{"formula": "CaMgSi₂O₆ glass", "case": "reaction Si-O + NH3 → Si-NH2 + H-O of one molecule with one Si-O bond, at one 1.62 Å bond picked for a low transition state, with the attacked Si bonded to 4 O, and the leaving O to 1 Si, 2 Mg and 1 Ca at angles of 77°, 96° and 147° to the bond", "xc": "r2SCAN on r2SCAN+rVV10 geometries", "remark": "the same calculation in r2SCAN+rVV10 missed its lab check on reaction energies; a learned potential made the glass; other bonds change too; the search is unsure in glasses with a metal; the attacked bond doesn't fully break", "energy change on reaction, starting from the free gas and the gas-free glass (negative when favoured) [eV]": 1.00}
{"formula": "fluorinated m-HfO₂(1̄11) with 18.3 F/nm²", "case": "ligand transfer F* + AlCl3 → Cl* + AlFCl2, which hands Cl to a top Hf atom (originally bonded to 5 F and 3 O), 1.31 nm² supercell", "xc": "r2SCAN+rVV10", "remark": "not checked against measurements; other bonds change too; the starting site has a lower form; the surface is metastable, as it has a lower form", "reaction energy from the most stable bound state found to the separated products [eV]": 2.00}
{"formula": "amorphous MgSiO3", "case": "reaction Mg-O + HCl → Mg-Cl + H-O of one molecule with one Mg-O bond, at one 2.35 Å bond picked as typical, with the attacked Mg bonded to 6 O, and the leaving O to 1 Si and 3 Mg at angles of 79°, 113° and 126° to the bond", "xc": "r2SCAN+rVV10", "remark": "this method missed its lab check on reaction energies; a learned potential made the glass; other bonds change too; the search is unsure in glasses with a metal; the molecule splits at another bond first", "energy change on reaction, starting from the free gas and the gas-free glass (negative when favoured) [eV]": 0.78}
{"formula": "H-terminated Si(100)-(2×1) (one H per dimer atom)", "case": "etch step (*Si)2(*SiH)Si• + HF(g) → (*Si)2(*SiH)SiF + H(g) (the dangling bond taking F from HF), cell area 1.18 nm²", "xc": "RPBE//r2SCAN+rVV10", "remark": "not checked against measurements", "energy of the separated products relative to the separated reactants [eV]": 0.36}